DFT results

AgGa6Sn [Cmmm], Cmmm ordering / MACE-MPA-0 (machine-learned potential) / Γ-point frequency of the computational cell's topmost phonon branch 141.6 cm^-1
BaLaFeRuO6 [P-42c] / SevenNet-0 (machine-learned potential) / Γ-point frequency of the computational cell's topmost phonon branch 606.7 cm^-1 / relative energy E_rel (reference: I-4 ordering) 13.17 meV/atom
PdAuAl2 [Fm-3m] / EAM (force field) / Γ-point frequency of the computational cell's topmost phonon branch 217.6 cm^-1 / energy per atom referenced to the P-3m1 structure -246.2 meV/atom
Pb3CdS4 [Imma] / MACE-MPA-0 (machine-learned potential) / Γ-point frequency of the computational cell's topmost phonon branch 254.3 cm^-1 / relative energy E_rel (reference: P4/mmm ordering) -10.06 meV/atom